Computed values

formula, symmetry, functional, result, measured
Ti2FeRh5B2, P4/mbm, DFT-r2SCAN, site magnetic moment (max.) 3.35 Bohr magnetons; saturation magnetic polarisation Js 0.35 T; magnitude of the spin polarization at the Fermi level 50 %; energy gain of the FM state over the most stable alternative spin configuration 13 meV per magnetic atom, "saturation moment per atom = 0.23 μB (5 K, at 7 T)"
CoBa2O3, "P4/nmm, no. 129", DFT-r2SCAN, E_form -2.22 eV per atom, -
Be3H4F2, P1, PBE0, E_form -1.14 eV per atom, -
PtMnY, "P4/nmm, no. 129", DFT-r2SCAN, volumetric mass density 9.28 g cm⁻³; signed distance to the hull of all other phases (positive above) 15 meV atom⁻¹; cohesive energy 5.23 eV per atom; D(EF) 0.64 per eV per atom, -
AuSbTe, "P3m1, no. 156", r2SCAN+rVV10, shear modulus 34 GPa; E-modulus 88 GPa, -
TaLuO4, "I41/a, no. 88", DFT-PBE, E_form -3.19 eV per atom, -
PtBa2I2, "Pnma, no. 62", r2SCAN+rVV10, volumetric mass density 6.34 g cm⁻³; signed distance to the hull of all other phases (positive above) 71 meV atom⁻¹; cohesive energy 4.23 eV per atom, -
AuK3O2, "Pnnm, no. 58", DFT-HSE06, theoretical E_gap 3.17 eV, -